First-principles data

DFT-PBEsol run on RbSm2CuS4 (Cmcm) finished: minimum phonon frequency over Γ-point optical modes and cell-doubling zone-boundary modes (PBEsol) = 25 cm-1
DFT-PBEsol run on CsCaLaTe3 (Cmcm), element: Cs finished: minimum phonon frequency over Γ-point optical modes and cell-doubling zone-boundary modes (PBEsol) = 11 cm-1
DFT-PBEsol run on CsNaThTe3 (Cmcm, orthorhombic), element: Cs finished: minimum phonon frequency over Γ-point optical modes and cell-doubling zone-boundary modes (PBEsol) = 14 cm-1
DFT-PBEsol run on CsYCdSe3 (Cmcm, orthorhombic), element: Cs finished: minimum phonon frequency over Γ-point optical modes and cell-doubling zone-boundary modes (PBEsol) = 18 cm-1
DFT-PBEsol run on RbAc2CuTeSe3 (Cmcm) finished: minimum phonon frequency over Γ-point optical modes and cell-doubling zone-boundary modes (PBEsol) = 10 cm-1
DFT-PBEsol run on CsNdHgSe3 (Cmcm, orthorhombic) finished: minimum phonon frequency over Γ-point optical modes and cell-doubling zone-boundary modes (PBEsol) = 14 cm-1
DFT-PBEsol run on CsLaCdTe3 (Cmcm, orthorhombic), element: Cs finished: minimum phonon frequency over Γ-point optical modes and cell-doubling zone-boundary modes (PBEsol) = 6 cm-1
DFT-PBEsol run on CsAc2CuSeS3 (Cmcm, orthorhombic), element: Cu finished: minimum phonon frequency over Γ-point optical modes and cell-doubling zone-boundary modes (PBEsol) = 21 cm-1